Task: estimate the r2SCAN+rVV10 result for a-Si0.83Zr0.09Al0.08O1.96 (remark: a learned potential made the glass; the cells have voids).
Answer: harmonic heat capacity (100 K) 0.250 J/(g K), harmonic heat capacity (150 K) 0.390 J/(g K), harmonic heat capacity (200 K) 0.508 J/(g K), harmonic heat capacity (250 K) 0.607 J/(g K), harmonic heat capacity (300 K) 0.689 J/(g K) and harmonic heat capacity (400 K) 0.814 J/(g K)

Q: What does r2SCAN give for amorphous Zr80B20 (remark: a learned potential made the glass)?
A: The harmonic heat capacity (500 K) is 0.319 J/(g K) and the harmonic heat capacity (600 K) is 0.323 J/(g K).

Q: What does r2SCAN+rVV10 give for amorphous Hf67Mg33 oxide (remark: a learned potential made the glass)?
A: The harmonic heat capacity (100 K) is 0.129 J/(g K), the harmonic heat capacity (150 K) is 0.198 J/(g K), the harmonic heat capacity (200 K) is 0.254 J/(g K), the harmonic heat capacity (250 K) is 0.295 J/(g K), the harmonic heat capacity (300 K) is 0.325 J/(g K) and the harmonic heat capacity (400 K) is 0.364 J/(g K).

Task: estimate the r2SCAN result for B10Fe83Ni7 metallic glass (remark: a learned potential made the glass).
Answer: harmonic heat capacity (500 K) 0.463 J/(g K) and harmonic heat capacity (600 K) 0.469 J/(g K)

Q: What does r2SCAN+rVV10 give for a-HfAlLaOxNy (Hf:Al:La = 74:18:8, O:N = 75:25) (remark: a learned potential made the glass)?
A: The harmonic heat capacity (500 K) is 0.338 J/(g K) and the harmonic heat capacity (600 K) is 0.350 J/(g K).

Task: estimate the r2SCAN+rVV10 result for a-Ga0.91Mg0.09O1.455 (remark: a learned potential made the glass).
Answer: harmonic heat capacity (500 K) 0.608 J/(g K) and harmonic heat capacity (600 K) 0.630 J/(g K)

Task: estimate the r2SCAN+rVV10 result for a-Si–C–N–H (36 at.% Si, 20 at.% C, 28 at.% N and 16 at.% H, mass density 2.019 g cm⁻³) (remark: a learned potential made the glass).
Answer: harmonic heat capacity (500 K) 1.09 J/(g K) and harmonic heat capacity (600 K) 1.18 J/(g K)

Task: estimate the r2SCAN+rVV10 result for a-As17Sb33Se50 (remark: a learned potential made the glass).
Answer: harmonic heat capacity (100 K) 0.203 J/(g K), harmonic heat capacity (150 K) 0.235 J/(g K), harmonic heat capacity (200 K) 0.249 J/(g K), harmonic heat capacity (250 K) 0.256 J/(g K), harmonic heat capacity (300 K) 0.260 J/(g K) and harmonic heat capacity (400 K) 0.264 J/(g K)

Task: estimate the r2SCAN result for amorphous Zr50Ti31Al19 (remark: a learned potential made the glass).
Answer: harmonic heat capacity (500 K) 0.371 J/(g K) and harmonic heat capacity (600 K) 0.374 J/(g K)

Q: What does r2SCAN+rVV10 give for a-Ge37In20Se43 (remark: a learned potential made the glass)?
A: The harmonic heat capacity (500 K) is 0.293 J/(g K) and the harmonic heat capacity (600 K) is 0.294 J/(g K).

Q: What does r2SCAN give for B19Fe71P10 metallic glass (remark: a learned potential made the glass)?
A: The harmonic heat capacity (100 K) is 0.237 J/(g K), the harmonic heat capacity (150 K) is 0.341 J/(g K), the harmonic heat capacity (200 K) is 0.406 J/(g K), the harmonic heat capacity (250 K) is 0.446 J/(g K), the harmonic heat capacity (300 K) is 0.473 J/(g K) and the harmonic heat capacity (400 K) is 0.505 J/(g K).

Task: estimate the r2SCAN+rVV10 result for a-Ge32S35Sb33 (remark: a learned potential made the glass).
Answer: harmonic heat capacity (100 K) 0.215 J/(g K), harmonic heat capacity (150 K) 0.263 J/(g K), harmonic heat capacity (200 K) 0.289 J/(g K), harmonic heat capacity (250 K) 0.303 J/(g K), harmonic heat capacity (300 K) 0.312 J/(g K) and harmonic heat capacity (400 K) 0.321 J/(g K)

Task: estimate the r2SCAN result for B26Fe68Zr6 metallic glass (remark: a learned potential made the glass).
Answer: harmonic heat capacity (500 K) 0.504 J/(g K) and harmonic heat capacity (600 K) 0.514 J/(g K)

Q: What does r2SCAN+rVV10 give for a-Ag21As23Ge9Se47 (remark: a learned potential made the glass)?
A: The harmonic heat capacity (500 K) is 0.294 J/(g K) and the harmonic heat capacity (600 K) is 0.295 J/(g K).

Q: What does r2SCAN+rVV10 give for a-Sb39Se61 (remark: a learned potential made the glass)?
A: The harmonic heat capacity (500 K) is 0.257 J/(g K) and the harmonic heat capacity (600 K) is 0.258 J/(g K).

Q: What does r2SCAN+rVV10 give for a-Al0.56Si0.34Y0.1O1.67 (remark: a learned potential made the glass)?
A: The harmonic heat capacity (100 K) is 0.232 J/(g K), the harmonic heat capacity (150 K) is 0.382 J/(g K), the harmonic heat capacity (200 K) is 0.511 J/(g K), the harmonic heat capacity (250 K) is 0.617 J/(g K), the harmonic heat capacity (300 K) is 0.703 J/(g K) and the harmonic heat capacity (400 K) is 0.826 J/(g K).